{"formula": "Mg2HgZn2Te5", "sg": "R3m, no. 160", "xc": "DFT (LDA)", "formation energy per atom [eV per atom]": -0.5}
{"formula": "cadmium germanium phosphide chalcopyrite", "experimental value": "formation enthalpy = -97.2 kJ/mol", "xc": "MS2", "remark": "doubtful: it includes the strain energy of another functional's geometry", "formation energy per atom [eV per atom]": -0.1}
{"formula": "PbSi4C5", "sg": "I-4", "xc": "hybrid DFT (HSE06)", "remark": "doubtful: it includes the strain energy of another functional's geometry", "formation energy per atom [eV per atom]": 0.1}
{"formula": "Na2TiTeO6", "sg": "R3, no. 146", "xc": "r2SCAN+D3(BJ)-ATM", "formation energy per atom [eV per atom]": -2.2}